| Formula | Space group | Method | Remark | Result |
|---|---|---|---|---|
| Fm-3m BaF2(111) on Pnma SrV2O6(100) | - | r2SCAN+rVV10 | - | interface separation energy 0.150 J/m²; minimum atom–atom distance between film and substrate 2.68 Å; interface dipole potential step ΔV 0.0996 eV |
| tungsten disulfide (0001) deposited on potassium magnesium hydride (110) | - | r2SCAN+rVV10 with HSE06 band edges | - | valence band offset E_v(WS₂) − E_v(KMgH₃) 0.456 eV; conduction band offset E_c(WS₂) − E_c(KMgH₃) -1.66 eV |
| (102) tetragonal Hf₂Ta₄N₃ surface | P4₂/mnm, #136 | r2SCAN meta-GGA | - | E_vac − E_F 3.65 eV |
| copper(111) on hafnium silicate (100) | - | r2SCAN+rVV10 | this method failed a lab check: work of separation | interface separation energy 0.893 J/m² |